First-principles data

clean Ru(0001), reaction C4H10N* + H2 → BuNH2 + H* at a full inhibitor layer of butylamine (bound by BuNH2 → C4H10N* + ½ H2; 2.5 per nm²), 1.57 nm² cell by rev-vdW-DF2//r2SCAN+rVV10 (remark: r2SCAN+rVV10 missed its lab check on layers' densities and losses; a lower path may exist) → transition-state energy referenced to the reactants at infinite separation 0.27 eV, largest local barrier along the path, from an on-path minimum 0.54 eV
OH-terminated amorphous HfO2 (6.7 OH nm⁻²), reaction [C2H3O2]* + HfCp(OMe)3 → OMe* + [C2H3O2]Hf(C5H5)(OMe)2* (HfCp(OMe)3 = (cyclopentadienyl)trimethoxohafnium) at a full inhibitor layer of acetic acid (bound by AcOH + OH* → C2H3O2* + H2O; 6.7 per nm²), less one molecule per cell,, 1.19 nm² cell by rev-vdW-DF2//r2SCAN+rVV10 (remark: not checked against measurements; a higher saddle may lie on the way; an unconfirmed saddle; one patch of a glass that a learned potential made) → transition-state energy referenced to the reactants at infinite separation 0.60 eV, transition-state energy relative to the adsorbed state 1.24 eV
bare TiN(100), reaction [C4H7O]* + Mo(CO)6 → [C4H7O]Mo(CO)5* + CO at a full inhibitor layer of butanal (bound by butanal → C4H7O* + ½ H2; 5.6 per nm²), less one molecule per cell,, 1.78 nm² cell by optB88-vdW//r2SCAN+rVV10 (remark: not checked against measurements; an unconfirmed saddle) → transition-state energy referenced to the reactants at infinite separation 1.39 eV, transition-state energy relative to the adsorbed state 2.06 eV
clean W(110), reaction LaCp3 → C15H14La* + H* (by C-H scission; LaCp3 = tris(cyclopentadienyl)lanthanum) at a full inhibitor layer of butanethiol (bound by BuSH → C4H9S* + ½ H2; 6.1 per nm²), 1.48 nm² cell by rev-vdW-DF2//r2SCAN+rVV10 (remark: not checked against measurements; from a constrained structure, not a true saddle; the inhibitors move aside, over an unknown barrier) → transition-state energy referenced to the reactants at infinite separation 7.12 eV, transition-state energy relative to the adsorbed state 7.66 eV, transition-state energy difference between the inhibited and uninhibited surfaces (inhibited − uninhibited, each at its best site) 10.08 eV